First-principles data

| crystal | case | method | remark | result |
|---|---|---|---|---|
| interstitial O in a stack of monoclinic HfO2(010) between W(110) electrodes with 5.6 more O per nm² | 3.5 Å inside the electrode from interface 1, 9.4×10¹³ per cm² | PBEsol | one site in one model; includes a wider rearrangement of the stack; only its sign was checked against measurements | electron Schottky barrier shift (positive if the effective work function rises) 0.00 eV |
| hydroxylated α-cristobalite SiO2(101) (single silanols, 4.9 OH/nm²) | band of the antisymmetric deformation of CH3 bonded to C (mixed with the scissor of CH2 bonded to two C; 2 modes per cell) at the reacting site after the step O-H* + Si(nPr)Cl3 → O-Si(nPr)Cl2* + HCl, cell covering 1.6 square nanometres | PBEsol | such values missed their lab check in r2SCAN+rVV10; the product may have lower forms | harmonic vibrational frequency (intensity-weighted average) 1424 cm-1 |